## orthorhombic Ca5P2Sb in Fmmm, S_P, 1/8 substitution
r2SCAN+SOC results
remark: doubtful: it includes the strain energy of another functional's geometry
energy of substitution: -1.2 eV

## tetragonal AuGa4Pd3Sr2 in P-4m2, Cd_Ga (site 1 of 3), 1/16 substitution
N12 results
remark: doubtful: it includes the strain energy of another functional's geometry
energy of substitution: 0.6 eV

## monoclinic Al12Sr in C2/m, Ge_Al (site 3 of 3), 1/24 substitution
PET-OMat-S (machine-learned potential) results
energy of substitution: 0.4 eV

## tetragonal Au2NiSc3 in P4/mmm, Pt_Au, 1/8 substitution
HSE06 results
energy of substitution: -1.1 eV

## triclinic IrTe2 in P-1, As substituting for Te (site 3 of 5), 1 in 30
r²SCAN results
energy of substitution: 0.3 eV

## AgTeO3 in P21/m, Zn substituting for Ag (6-fold site), 1 in 8
r2SCAN+SOC results
remark: doubtful: it includes the strain energy of another functional's geometry
energy of substitution: -0.7 eV

## trigonal Al3As2InP2 in P3m1, S_P (next to 1 Al and 3 In), 1/18 substitution
MACE-MPA-0 (machine-learned potential) results
energy of substitution: -0.6 eV

## tetragonal SiSnTe2Zr2 in P-4m2, Hf_Zr, 1/8 substitution
HSE06 results
remark: doubtful: it includes the strain energy of another functional's geometry
energy of substitution: 0.4 eV